1. pristine monoclinic ZrO2(-111), surface Zr atom (bonded to 6 O, and to N of the adsorbate; 0.9 Å below the adsorbate-free surface's top heavy atom; one of 3 alike) beside reacted Zr(NMe2)4 (split into C6H18N3Zr (on O and Zr) and C2H6N (on Zr)), coverage 0.75 per nm²: r2SCAN+rVV10 (remark: other products may be lower) shortest bond length Zr-O 2.05 Å, longest bond length Zr-O 2.34 Å, bond length Zr-N (to the adsorbate) 2.32 Å